Computed values

trigonal As2 Hf1 Se2 (P-3m1) (temperature: 300) was studied in Boltzmann equation in PET-MAD, on a structure that the potential relaxed and DFT didn't, where its ratio of coherences' conductivity κC to total lattice thermal conductivity at 300 K (Boltzmann equation, machine-learned force field) equals 1 %, its fractional four-phonon scattering rate Γ4/Γ_tot of heat-carrying phonons at 300 K from the Boltzmann transport equation (BTE) using an ML interatomic potential equals 16 % and its phonon mean free path at 50% cumulative lattice thermal conductivity at 300 K (BTE, machine-learning potential) equals 71.8 nm.
Within Boltzmann equation in PET-OMat, on a structure that the potential relaxed and DFT didn't, monoclinic Cs2K2UO5 (cesium potassium uranium oxide) (C2) (temperature: 300) is found to have a ratio of coherences' conductivity κC to total lattice thermal conductivity at 300 K (Boltzmann equation, machine-learned force field) of 12 %, a fractional four-phonon scattering rate Γ4/Γ_tot of heat-carrying phonons at 300 K from the Boltzmann transport equation (BTE) using an ML interatomic potential of 17 % and a phonon mean free path at 50% cumulative lattice thermal conductivity at 300 K (BTE, machine-learning potential) of 10.9 nm.
Pt2GeO6 (Pmn21) (temperature: 300) was studied in Boltzmann equation in PET-MAD, on a structure that the potential relaxed and DFT didn't, where its ratio of coherences' conductivity κC to total lattice thermal conductivity at 300 K (Boltzmann equation, machine-learned force field) equals 1 %, its fractional four-phonon scattering rate Γ4/Γ_tot of heat-carrying phonons at 300 K from the Boltzmann transport equation (BTE) using an ML interatomic potential equals 3 % and its phonon mean free path at 50% cumulative lattice thermal conductivity at 300 K (BTE, machine-learning potential) equals 65.2 nm.
Within Boltzmann equation in PET-MAD, on a structure that the potential relaxed and DFT didn't, K2Cu2Sn3Se8 (C2/m) (temperature: 300) is found to have a ratio of coherences' conductivity κC to total lattice thermal conductivity at 300 K (Boltzmann equation, machine-learned force field) of 12 %, a fractional four-phonon scattering rate Γ4/Γ_tot of heat-carrying phonons at 300 K from the Boltzmann transport equation (BTE) using an ML interatomic potential of 6 % and a phonon mean free path at 50% cumulative lattice thermal conductivity at 300 K (BTE, machine-learning potential) of 21.6 nm.
Within Boltzmann equation in PET-MAD, on a structure that the potential relaxed and DFT didn't, orthorhombic Na3AlP2 (sodium aluminum phosphide) (Ibam) (temperature: 300) is found to have a ratio of coherences' conductivity κC to total lattice thermal conductivity at 300 K (Boltzmann equation, machine-learned force field) of 23 %, a fractional four-phonon scattering rate Γ4/Γ_tot of heat-carrying phonons at 300 K from the Boltzmann transport equation (BTE) using an ML interatomic potential of 17 % and a phonon mean free path at 50% cumulative lattice thermal conductivity at 300 K (BTE, machine-learning potential) of 3.1 nm.
TiPN3 (Amm2) (temperature: 300) was studied in Boltzmann equation in PET-MAD, on a structure that the potential relaxed and DFT didn't, where its ratio of coherences' conductivity κC to total lattice thermal conductivity at 300 K (Boltzmann equation, machine-learned force field) equals 1 %, its fractional four-phonon scattering rate Γ4/Γ_tot of heat-carrying phonons at 300 K from the Boltzmann transport equation (BTE) using an ML interatomic potential equals 8 % and its phonon mean free path at 50% cumulative lattice thermal conductivity at 300 K (BTE, machine-learning potential) equals 24.3 nm.
Within Boltzmann equation in PET-MAD, on a structure that the potential relaxed and DFT didn't, orthorhombic Rb2 Se2 Te1 (Cmc2_1) (temperature: 300) is found to have a ratio of coherences' conductivity κC to total lattice thermal conductivity at 300 K (Boltzmann equation, machine-learned force field) of 18 %, a fractional four-phonon scattering rate Γ4/Γ_tot of heat-carrying phonons at 300 K from the Boltzmann transport equation (BTE) using an ML interatomic potential of 14 % and a phonon mean free path at 50% cumulative lattice thermal conductivity at 300 K (BTE, machine-learning potential) of 7.2 nm.
Within Boltzmann equation in PET-MAD, on a structure that the potential relaxed and DFT didn't, orthorhombic B1 K1 S4 Si1 (I222) (temperature: 300) is found to have a ratio of coherences' conductivity κC to total lattice thermal conductivity at 300 K (Boltzmann equation, machine-learned force field) of 5 %, a fractional four-phonon scattering rate Γ4/Γ_tot of heat-carrying phonons at 300 K from the Boltzmann transport equation (BTE) using an ML interatomic potential of 13 % and a phonon mean free path at 50% cumulative lattice thermal conductivity at 300 K (BTE, machine-learning potential) of 10.6 nm.
Within Boltzmann equation in PET-MAD, on a structure that the potential relaxed and DFT didn't, tetragonal CsTlSnTe5 (cesium thallium tin telluride) (I4/mcm) (temperature: 300) is found to have a ratio of coherences' conductivity κC to total lattice thermal conductivity at 300 K (Boltzmann equation, machine-learned force field) of 32 %, a fractional four-phonon scattering rate Γ4/Γ_tot of heat-carrying phonons at 300 K from the Boltzmann transport equation (BTE) using an ML interatomic potential of 15 % and a phonon mean free path at 50% cumulative lattice thermal conductivity at 300 K (BTE, machine-learning potential) of 5.5 nm.
Within Boltzmann equation in PET-OMat, on a structure that the potential relaxed and DFT didn't, orthorhombic cobalt sulfarsenide (Pmn2_1) (temperature: 300) is found to have a ratio of coherences' conductivity κC to total lattice thermal conductivity at 300 K (Boltzmann equation, machine-learned force field) of 0.0 %, a fractional four-phonon scattering rate Γ4/Γ_tot of heat-carrying phonons at 300 K from the Boltzmann transport equation (BTE) using an ML interatomic potential of 4 % and a phonon mean free path at 50% cumulative lattice thermal conductivity at 300 K (BTE, machine-learning potential) of 69.7 nm.
Within Boltzmann equation in PET-MAD, on a structure that the potential relaxed and DFT didn't, hexagonal LiReN2 (lithium rhenium nitride) (P6_3/mmc) (temperature: 300) is found to have a ratio of coherences' conductivity κC to total lattice thermal conductivity at 300 K (Boltzmann equation, machine-learned force field) of 0.0 %, a fractional four-phonon scattering rate Γ4/Γ_tot of heat-carrying phonons at 300 K from the Boltzmann transport equation (BTE) using an ML interatomic potential of 10 % and a phonon mean free path at 50% cumulative lattice thermal conductivity at 300 K (BTE, machine-learning potential) of 42.9 nm.
Within Boltzmann equation in PET-MAD, on a structure that the potential relaxed and DFT didn't, hexagonal TlLu2Ga3O9 (thallium lutetium gallium oxide) (P6_3cm) (temperature: 300) is found to have a ratio of coherences' conductivity κC to total lattice thermal conductivity at 300 K (Boltzmann equation, machine-learned force field) of 5 %, a fractional four-phonon scattering rate Γ4/Γ_tot of heat-carrying phonons at 300 K from the Boltzmann transport equation (BTE) using an ML interatomic potential of 5 % and a phonon mean free path at 50% cumulative lattice thermal conductivity at 300 K (BTE, machine-learning potential) of 81.7 nm.
Within Boltzmann equation in PET-MAD, on a structure that the potential relaxed and DFT didn't, trigonal Br2 Ca1 I4 Zr2 (P-3m1) (temperature: 300) is found to have a ratio of coherences' conductivity κC to total lattice thermal conductivity at 300 K (Boltzmann equation, machine-learned force field) of 1 %, a fractional four-phonon scattering rate Γ4/Γ_tot of heat-carrying phonons at 300 K from the Boltzmann transport equation (BTE) using an ML interatomic potential of 7 % and a phonon mean free path at 50% cumulative lattice thermal conductivity at 300 K (BTE, machine-learning potential) of 57.2 nm.
monoclinic intermetallic K3Li3Bi2 (P2_1/m) (temperature: 300) was studied in Boltzmann equation in PET-MAD, on a structure that the potential relaxed and DFT didn't, where its ratio of coherences' conductivity κC to total lattice thermal conductivity at 300 K (Boltzmann equation, machine-learned force field) equals 14 %, its fractional four-phonon scattering rate Γ4/Γ_tot of heat-carrying phonons at 300 K from the Boltzmann transport equation (BTE) using an ML interatomic potential equals 12 % and its phonon mean free path at 50% cumulative lattice thermal conductivity at 300 K (BTE, machine-learning potential) equals 10.5 nm.
Rb3YCl6 (R-3) (temperature: 300) was studied in Boltzmann equation in PET-MAD, on a structure that the potential relaxed and DFT didn't, where its ratio of coherences' conductivity κC to total lattice thermal conductivity at 300 K (Boltzmann equation, machine-learned force field) equals 36 %, its fractional four-phonon scattering rate Γ4/Γ_tot of heat-carrying phonons at 300 K from the Boltzmann transport equation (BTE) using an ML interatomic potential equals 16 % and its phonon mean free path at 50% cumulative lattice thermal conductivity at 300 K (BTE, machine-learning potential) equals 13.5 nm.
Within Boltzmann equation in PET-MAD, on a structure that the potential relaxed and DFT didn't, orthorhombic lithium metathiogermanate (Cmc2_1) (temperature: 300) is found to have a ratio of coherences' conductivity κC to total lattice thermal conductivity at 300 K (Boltzmann equation, machine-learned force field) of 2 %, a fractional four-phonon scattering rate Γ4/Γ_tot of heat-carrying phonons at 300 K from the Boltzmann transport equation (BTE) using an ML interatomic potential of 15 % and a phonon mean free path at 50% cumulative lattice thermal conductivity at 300 K (BTE, machine-learning potential) of 44.3 nm.
hexagonal NaCo2AuO4 (sodium cobalt gold oxide) (P-6m2) (temperature: 300) was studied in Boltzmann equation in PET-MAD, on a structure that the potential relaxed and DFT didn't, where its ratio of coherences' conductivity κC to total lattice thermal conductivity at 300 K (Boltzmann equation, machine-learned force field) equals 0.0 %, its fractional four-phonon scattering rate Γ4/Γ_tot of heat-carrying phonons at 300 K from the Boltzmann transport equation (BTE) using an ML interatomic potential equals 7 % and its phonon mean free path at 50% cumulative lattice thermal conductivity at 300 K (BTE, machine-learning potential) equals 48.6 nm.
orthorhombic Li3 N1 O3 W1 (Pmn2_1) (temperature: 300) was studied in Boltzmann equation in PET-MAD, on a structure that the potential relaxed and DFT didn't, where its ratio of coherences' conductivity κC to total lattice thermal conductivity at 300 K (Boltzmann equation, machine-learned force field) equals 3 %, its fractional four-phonon scattering rate Γ4/Γ_tot of heat-carrying phonons at 300 K from the Boltzmann transport equation (BTE) using an ML interatomic potential equals 5 %, its phonon mean free path at 50% cumulative lattice thermal conductivity at 300 K (BTE, machine-learning potential) equals 55.2 nm, its lattice thermal conductivity along the a axis at 300 K from the Boltzmann transport equation with a machine learning interatomic potential equals 10.59 W/(m K), its b-axis lattice thermal conductivity at 300 K (machine-learned interatomic potential, phonon BTE) equals 9.43 W/(m K) and its κL,c(300 K) from MLIP + phonon BTE equals 14.80 W/(m K).
Within Boltzmann equation in PET-MAD, on a structure that the potential relaxed and DFT didn't, orthorhombic Bi1 O3 Sb1 (Pna2_1) (temperature: 300) is found to have a ratio of coherences' conductivity κC to total lattice thermal conductivity at 300 K (Boltzmann equation, machine-learned force field) of 25 %, a fractional four-phonon scattering rate Γ4/Γ_tot of heat-carrying phonons at 300 K from the Boltzmann transport equation (BTE) using an ML interatomic potential of 9 % and a phonon mean free path at 50% cumulative lattice thermal conductivity at 300 K (BTE, machine-learning potential) of 9.1 nm.
monoclinic CaRh2O4 (calcium rhodium oxide) (P2/m) (temperature: 300, grain: 20) was studied in Boltzmann equation in PET-MAD, on a structure that the potential relaxed and DFT didn't, where its ratio of coherences' conductivity κC to total lattice thermal conductivity at 300 K (Boltzmann equation, machine-learned force field) equals 1 %, its fractional four-phonon scattering rate Γ4/Γ_tot of heat-carrying phonons at 300 K from the Boltzmann transport equation (BTE) using an ML interatomic potential equals 5 %, its phonon mean free path at 50% cumulative lattice thermal conductivity at 300 K (BTE, machine-learning potential) equals 45.2 nm and its direction-averaged κL for 20 nm grains at 300 K from the phonon BTE with an MLIP equals 8.87 W/(m K).
Within Boltzmann equation in PET-MAD, on a structure that the potential relaxed and DFT didn't, orthorhombic Ba4AgPbP (barium silver lead phosphide) (I2_12_12_1) (temperature: 300) is found to have a ratio of coherences' conductivity κC to total lattice thermal conductivity at 300 K (Boltzmann equation, machine-learned force field) of 43 %, a fractional four-phonon scattering rate Γ4/Γ_tot of heat-carrying phonons at 300 K from the Boltzmann transport equation (BTE) using an ML interatomic potential of 17 % and a phonon mean free path at 50% cumulative lattice thermal conductivity at 300 K (BTE, machine-learning potential) of 2.8 nm.
K2Li3InSe4 (Pmc21) (temperature: 300) was studied in Boltzmann equation in PET-MAD, on a structure that the potential relaxed and DFT didn't, where its ratio of coherences' conductivity κC to total lattice thermal conductivity at 300 K (Boltzmann equation, machine-learned force field) equals 20 %, its fractional four-phonon scattering rate Γ4/Γ_tot of heat-carrying phonons at 300 K from the Boltzmann transport equation (BTE) using an ML interatomic potential equals 10 % and its phonon mean free path at 50% cumulative lattice thermal conductivity at 300 K (BTE, machine-learning potential) equals 20.6 nm.
Within Boltzmann equation in PET-MAD, on a structure that the potential relaxed and DFT didn't, orthorhombic Al1 Cu1 P4 Si2 (Pmn2_1) (temperature: 300) is found to have a ratio of coherences' conductivity κC to total lattice thermal conductivity at 300 K (Boltzmann equation, machine-learned force field) of 1 %, a fractional four-phonon scattering rate Γ4/Γ_tot of heat-carrying phonons at 300 K from the Boltzmann transport equation (BTE) using an ML interatomic potential of 6 % and a phonon mean free path at 50% cumulative lattice thermal conductivity at 300 K (BTE, machine-learning potential) of 258.1 nm.
Within Boltzmann equation in PET-MAD, on a structure that the potential relaxed and DFT didn't, orthorhombic intermetallic CsBaBi (Pnma) (temperature: 300) is found to have a ratio of coherences' conductivity κC to total lattice thermal conductivity at 300 K (Boltzmann equation, machine-learned force field) of 7 %, a fractional four-phonon scattering rate Γ4/Γ_tot of heat-carrying phonons at 300 K from the Boltzmann transport equation (BTE) using an ML interatomic potential of 12 % and a phonon mean free path at 50% cumulative lattice thermal conductivity at 300 K (BTE, machine-learning potential) of 18.1 nm.